Calculated properties

crystal & system & functional & remark & NQCC C_Q for ¹⁷O [MHz] & electric field gradient asymmetry parameter \\
\hline
amorphous InGaZnO4 (cooled at 3 K/ps) & O atom (bonded to 1 In, 1 Ga and 2 Zn; 3.16 Å from the defect) at an O vacancy (charge 0; the missing O was bonded to 1 Ga and 3 Zn; nearest metals Ga at 1.6 Å, Zn at 1.8 Å, Zn at 1.8 Å, Zn at 3.1 Å and Ga at 3.4 Å) & DFT-r2SCAN & such values missed their lab check; a learned potential made the glass & 2.73 & 0.35 \\